First-principles data

Calculations on a surface Rh atom (bonded to 9 Rh, and to 2 C of the adsorbate; 0.2 Å above the adsorbate-free surface's top heavy atom; one of 2 alike) beside intact adsorbed CoCp2 on bare Rh(111) (coverage 1.01 per nm²) with r²SCAN+rVV10 (remark: partly dissociated, with a bond stretched by over 18%; includes a rearrangement of the slab) yield a shortest bond length Rh-Rh of 2.67 Å, a longest bond length Rh-Rh of 2.79 Å and a bond length Rh-C (to the adsorbate) of 2.16 Å.